Calculated properties

| Formula | System | Functional | Remark | Result |
|---|---|---|---|---|
| monoclinic Ga$_{2}$O$_{3}$ | molybdenum substituting for gallium, charge 0, spin 3/2, on the Ga site with 6 O at a mean 2.00 Å, about Cs symmetry, nucleus: Ga with 4 O at 1.83 to 1.86 Å, 3.33 Å from the atom with the most spin | hybrid DFT (HSE06) | the isotropic part lacks core polarization | principal ⁶⁹Ga hyperfine value (smallest in size) 14.2 MHz; principal ⁶⁹Ga hyperfine value (middle in size) 14.6 MHz; principal ⁶⁹Ga hyperfine value (largest in size) 16.7 MHz |
| Sn-O bond scission of SnF$_{3}$-OSi(OH)$_{3}$ by water in aqueous solution, as a cluster model of Sn silicate | hydrolytic cleavage in neat water with 3 additional explicit waters | ωB97M-V/C-PCM//B3LYP-D4 | this method missed its lab check; the metal has fewer neighbors than in many solids, so may react far more easily than its film; the metal may hold too few waters; ωB97M-V's barriers on metals are below measured ones; forms with a further bridge, which can be much lower, were left out | Gibbs energy barrier at 25 °C (largest rise from the reactants or any minimum reached first) 61.6 kJ/mol; log10 of the Eyring rate per bond in s⁻¹ (25 °C, in pure water) 2.0 |
| initially bare TiN(100), then modified (N replaced by O: 11.2 per nm²) | recoil ejection of O from the surface, kick along the outward normal to the O atom, which has 4 O-Ti bonds to the surface and is outermost, 0.71 nm² cell at 0 K | PBEsol on r²SCAN geometries | not checked against measurements | frozen-atom removal energy (to take neutral O far away with every atom frozen) 9.35 eV |
| SiH3CH3 adsorbed on Co/Si-terminated CoSi(100) precovered with 4.3 PF3 per nm² | 1.17 nm² cell | RPBE//rev-vdW-DF2 | the same calculation in rev-vdW-DF2 missed its lab check on clean surfaces; it may split as it lands | change in adsorption energy from the clean surface (positive if weaker) 0.49 eV |